DFT results

Q: What does r2SCAN give for CaRhPt2B (P4/mmm)?
A: The states at the Fermi level per eV per atom of its element (Ca 3d) is 0.015, the states at the Fermi level per eV per atom of its element (Rh 4d) is 0.068, the states at the Fermi level per eV per atom of its element (Pt 5d) is 0.10 and the states at the Fermi level per eV per atom of its element (B 2p) is 0.063.